Computed values

crystal; space group; system; measured; functional; result
V2FeNiGe2; P-4m2; -; -; DFT (r2SCAN); "density 7.25 g/cc; formation energy ΔE_cp relative to the most competing phases 42 meV/atom; E_coh per atom 4.69 eV per atom"
BiMg30O32; P4/mmm; -; -; DFT (r2SCAN); "density 3.95 g/cc; formation energy ΔE_cp relative to the most competing phases 53 meV/atom; E_coh per atom 5.12 eV per atom"
VWSi4N8; Pmma; -; -; DFT (r2SCAN); "density 5.28 g/cc; formation energy ΔE_cp relative to the most competing phases 55 meV/atom; E_coh per atom 6.09 eV per atom"
Bi2Sn3Te6; C2/m; -; -; r2SCAN+rVV10; "density 6.86 g/cc; formation energy ΔE_cp relative to the most competing phases 32 meV/atom; E_coh per atom 3.02 eV per atom"
LaMg7Al5; Imm2; -; -; DFT (r2SCAN); "density 2.71 g/cc; formation energy ΔE_cp relative to the most competing phases 26 meV/atom; E_coh per atom 2.73 eV per atom; density of states at the Fermi energy 0.40 per eV per atom"
Na3TaNb2O6; P63/mmc; -; -; DFT (r2SCAN); "density 6.77 g/cc; formation energy ΔE_cp relative to the most competing phases 6 meV/atom; E_coh per atom 5.88 eV per atom"
Ni3InGa2; P6/mmm; -; -; DFT (r2SCAN); "density 8.06 g/cc; formation energy ΔE_cp relative to the most competing phases -2 meV/atom; E_coh per atom 4.00 eV per atom; density of states at the Fermi energy 0.44 per eV per atom"
Al2GeSiTe2; R3m; -; -; r2SCAN+rVV10; "density 4.11 g/cc; formation energy ΔE_cp relative to the most competing phases 2 meV/atom; E_coh per atom 3.87 eV per atom"
Co3RuBe4; Fmm2; -; -; DFT (r2SCAN); "density 6.93 g/cc; formation energy ΔE_cp relative to the most competing phases 83 meV/atom; E_coh per atom 4.63 eV per atom; density of states at the Fermi energy 0.60 per eV per atom"
SrPdH6; F-43m; -; -; r2SCAN+rVV10; "density 3.24 g/cc; formation energy ΔE_cp relative to the most competing phases 99 meV/atom; E_coh per atom 2.83 eV per atom"
Li3LaI6; C2/m; -; -; r2SCAN+rVV10; "density 4.39 g/cc; formation energy ΔE_cp relative to the most competing phases 37 meV/atom; E_coh per atom 3.26 eV per atom"
Pd7Ga2O10; Imm2; spin-unpolarized; -; DFT (r2SCAN); "density 7.59 g/cc; E_coh per atom 4.22 eV per atom; density of states at the Fermi energy 0.07 per eV per atom"
zincblende AlAs; F-43m; -; density = 3.73 g/cm³ (300 K), cohesive energy = 178 kcal/mol (four-coordinate structure); r2SCAN+rVV10; "density 3.72 g/cc; formation energy ΔE_cp relative to the most competing phases -608 meV/atom; E_coh per atom 4.01 eV per atom"
Be2SiSe4; I-42m; -; -; DFT (r2SCAN); "density 4.24 g/cc; formation energy ΔE_cp relative to the most competing phases 42 meV/atom; E_coh per atom 3.92 eV per atom"
Ta2VB3O12; I41/amd; -; -; DFT (r2SCAN); "density 6.85 g/cc; formation energy ΔE_cp relative to the most competing phases 72 meV/atom; E_coh per atom 6.79 eV per atom"
GeW2O6; P42/mnm; -; -; r2SCAN+U; "density 9.15 g/cc; formation energy ΔE_cp relative to the most competing phases 14 meV/atom"
BeAl7; Fm-3m; -; -; DFT (r2SCAN); "density 2.72 g/cc; E_coh per atom 3.53 eV per atom; density of states at the Fermi energy 0.282 per eV per atom"
SnP; Cmcm; -; SnP (hexagonal): density = 4.98 g/cm³ (298 K); DFT (r2SCAN); "density 5.38 g/cc; formation energy ΔE_cp relative to the most competing phases 167 meV/atom; density of states at the Fermi energy 0.33 per eV per atom"
(NO)(B2F7); P1; -; -; r2SCAN+rVV10; "density 2.42 g/cc; E_coh per atom 4.81 eV per atom"
Sr3Ni2Ge2H3F; Imm2; -; -; DFT (r2SCAN); "density 4.77 g/cc; E_coh per atom 3.83 eV per atom; density of states at the Fermi energy 0.203 per eV per atom"
BaZnPbSb; I4/mmm; -; -; r2SCAN+rVV10; "density 7.13 g/cc; formation energy ΔE_cp relative to the most competing phases 94 meV/atom; E_coh per atom 3.04 eV per atom; density of states at the Fermi energy 0.33 per eV per atom"
ReCoSi3; Pbcn; -; -; DFT (r2SCAN); "density 8.34 g/cc; formation energy ΔE_cp relative to the most competing phases 120 meV/atom; E_coh per atom 5.57 eV per atom"
LiAlSiS4; C2221; -; -; r2SCAN+rVV10; "density 2.11 g/cc; formation energy ΔE_cp relative to the most competing phases 41 meV/atom; E_coh per atom 4.33 eV per atom"
LiB12; I-42m; -; -; DFT (r2SCAN); "density 2.27 g/cc; E_coh per atom 5.83 eV per atom; density of states at the Fermi energy 0.207 per eV per atom"